V6WRh (Cmmm)
functional: r²SCAN
optical reflectivity R at 450 nm: 56 %
optical reflectivity R at 550 nm: 59 %
optical reflectivity R at 633 nm: 62 %
optical reflectivity R at 650 nm: 63 %

C14H14CdN6O3S2 (C2/c)
functional: r²SCAN+rVV10
2p orbital population per N atom (occupied states): 3.9
normalized first moment of the occupied N 2p projected density of states about the VBM: -4.39 eV
1s orbital population per H atom (occupied states): 0.6
normalized first moment of the occupied H 1s projected density of states about the VBM: -6.57 eV
3p orbital population per S atom (occupied states): 4.4
normalized first moment of the occupied S 3p projected density of states about the VBM: -1.86 eV

Au3SbTe (R3m)
functional: r²SCAN+rVV10
real part of the relative permittivity at 633 nm: 22
imaginary relative permittivity (2nk) at 633 nm: 12

KGdFeO3 (Cmcm)
functional: r²SCAN
magnetic ordering (Curie) temperature: 83 K
mean-field estimate of the ordering temperature: 185 K
paramagnetic Curie temperature θp: -154 K
spin stiffness D: 31 meV Å²
exchange stiffness parameter: 0.36 pJ/m

CH2N6O2 (P-1)
functional: r²SCAN+rVV10
E_above_hull: 598 meV atom⁻¹
atomisation energy per atom: 4.19 eV per atom
D_calc: 1.83 g/cm^3

potassium scandium tungstate (C2/c)
functional: r²SCAN
effective mass of electrons: 2.60 m₀

B-β cesium tin iodide
functional: r²SCAN+rVV10
5p orbital population per Cs atom (occupied states): 6.0
normalized first moment of the occupied Cs 5p projected density of states about the VBM: -9.20 eV
5s orbital population per Sn atom (occupied states): 1.9
normalized first moment of the occupied Sn 5s projected density of states about the VBM: -6.56 eV
5p orbital population per Sn atom (occupied states): 1.8
5p orbital population per I atom (occupied states): 5.4

WRhPt (Imm2)
functional: r²SCAN
ħω_p: 6.48 eV
rms band velocity at the Fermi level: 6.71 ×10⁵ m/s
product of resistivity and mean free path: 8.23 ×10⁻¹⁶ Ω m²
smallest principal plasma frequency: 4.12 eV
plasma frequency along the direction where it is highest: 8.65 eV
product of resistivity and electron mean free path along the most favourable axis: 4.57 ×10⁻¹⁶ Ω m²

Co4InGe6 (I-42m)
functional: r²SCAN
unscreened intraband plasma energy: 3.32 eV
minimum unscreened plasma energy over polarizations: 2.29 eV
energy of the lowest plasmon mode: 18.20 eV
solar absorptance at zero transmittance: 51 %
T_vis of a 10 nm film: 22 %
hyperbolic window width: 0.00 eV

C8H12BrNO3 (P1)
functional: r²SCAN+rVV10 shifted to the HSE06 gap
RI at 589 nm (vibration direction 37° from b): 1.59
n (λ = 589 nm, E at 46° to a): 1.68
refractive index at 589 nm at 23° to the c axis: 1.78

La6Mg23Bi (Fm-3m)
functional: r²SCAN
CIELAB lightness: 85
a*: 0.00
CIELAB b*: 5
CIELAB chroma C*: 5

SnBi3 (R-3m)
functional: r²SCAN+rVV10
nearest-neighbour Bi–Bi distance: 3.03 Å
shortest Sn–Bi bond length: 3.06 Å

CdSO4·H2O (P21/c)
functional: r²SCAN
electron effective mass mn* (density of states): 0.52 m₀
Nc at 300 K: 9.5e+18 cm^-3
gap to the next-higher conduction band: 1.74 eV
effective hole mass: 2.9 m₀
mh* (DOS): 2.7 m₀
valence-band effective DOS at 300 K: 1.1e+20 cm^-3

Ag2Au8Zn3 (Cmmm)
functional: r²SCAN
unscreened intraband plasma energy: 6.40 eV
minimum unscreened plasma energy over polarizations: 5.41 eV
Q_LSP (−ε′/ε″) at 633 nm: 1.7
solar absorptance at zero transmittance: 22 %
T_vis of a 10 nm film: 37 %
hyperbolic window width: 0.00 eV

Ba2MnPtO6 (P-3m1)
functional: r²SCAN+U
formation enthalpy: -2.2 eV per atom

Y6As3P2Se (C2/m)
functional: r²SCAN
optical reflectivity R at 450 nm: 34 %
optical reflectivity R at 550 nm: 34 %
optical reflectivity R at 633 nm: 33 %
optical reflectivity R at 650 nm: 33 %

Cs2SbF5 (Cmcm)
functional: r²SCAN
hole eff. mass (c direction): 8.3 m₀
hole mass along the b-axis: 23 m₀
a-axis hole mass mh,a: 35 m₀

Sc6P5S (C2/m)
functional: r²SCAN
calculated energy gap: 0.0 eV

La4PdIn (F-43m)
functional: r²SCAN
logarithmic derivative of the magnetic moment with respect to volume: 0.35
hydrostatic bulk modulus: 45.9 GPa

Fr2AsBr5 (I4mm)
functional: r²SCAN+rVV10 shifted to the HSE06 gap
refractive index for 589 nm light polarised normal to the c axis: 2.13
index of refraction along c at a wavelength of 589 nm: 1.87

Y2Nb3Si4 (P41212)
functional: r²SCAN
DOS at EF: 0.37 per eV per atom

TiTaSb (I4/mmm)
functional: r²SCAN
logarithmic derivative of the magnetic moment with respect to volume: 8.41
hydrostatic bulk modulus: 117 GPa

RbHoCdBr6 (P-31c)
functional: r²SCAN+rVV10
shortest Cd–Br bond length: 2.78 Å
shortest Ho–Br bond length: 2.78 Å
shortest Rb–Br bond length: 3.36 Å

KTlCu2Br4 (I222)
functional: r²SCAN+rVV10
EFG tensor eigenvalue Vzz for Cu: -6.92 ×10²¹ V/m²
EFG asymmetry parameter η at the Cu site: 0.06
absolute value of the nuclear quadrupole coupling constant of copper: 36.8 MHz
maximum copper nuclear quadrupole resonance (NQR) frequency: 18.4 MHz
EFG tensor eigenvalue Vzz for Br: 19.4 ×10²¹ V/m²
EFG asymmetry parameter η at the Br site: 0.38

Ca2Pt4Zn3In (P-4m2)
functional: r²SCAN
shear modulus of elasticity: 25.2 GPa
Young's modulus: 70.0 GPa
transverse contraction ratio: 0.39
D_calc: 10.1 g/cm^3
hydrostatic bulk modulus: 102 GPa
AU: 0.27

HgCdS2 (I-42d)
functional: r²SCAN+rVV10 shifted to the HSE06 gap
long-wavelength index of refraction: 2.58
high-frequency dielectric constant: 6.64
refractive index at 589 nm: 2.69
birefringence Δn at long wavelengths: 0.002
optical birefringence at 589 nm: 0.005
photon energy hν at the 1 per micron onset of direct absorption: 1.27 eV

Na3Ce2CrS6 (C2/m)
functional: HSE06
calculated direct gap Eg^dir: 2.36 eV

ZnNiRhO4 (Imma)
functional: r²SCAN+U
average Bader volume of Zn: 10.8 Å³
average Bader volume of Ni: 8.3 Å³
average Bader volume of Rh: 10.8 Å³
average Bader volume of O: 11.1 Å³

SrSn2 (P-3m1)
functional: r²SCAN
5s orbital population per Sn atom (occupied states): 1.5
occupied Sn 5s band center relative to the Fermi level: -7.96 eV
5p orbital population per Sn atom (occupied states): 3.1
occupied Sn 5p band center relative to the Fermi level: -3.02 eV

YAg2BiS4 (P2/m)
functional: r²SCAN
mean Bader effective charge QB of Ag: 0.50 e
mean Bader effective charge QB of Y: 2.03 e
mean Bader effective charge QB of Bi: 1.35 e
mean Bader effective charge QB of S: -1.10 e

RbK2TiCl6 (P1)
functional: r²SCAN+U+rVV10
EFG tensor eigenvalue Vzz for Rb: 1.75 ×10²¹ V/m²
EFG asymmetry parameter η at the Rb site: 0.24
absolute value of the nuclear quadrupole coupling constant of rubidium: 5.65 MHz
maximum rubidium nuclear quadrupole resonance (NQR) frequency: 2.85 MHz
EFG tensor eigenvalue Vzz for Ti: 9.06 ×10²¹ V/m²
EFG asymmetry parameter η at the Ti site: 0.09

PbSiF6 (R-3m)
functional: r²SCAN
elastic tensor component C11: 105 GPa
elastic tensor component C12: 57.8 GPa
elastic tensor component C13: 46.6 GPa
elastic tensor component C33: 156 GPa
elastic tensor component C44: 24.0 GPa
elastic tensor component C14: 5.7 GPa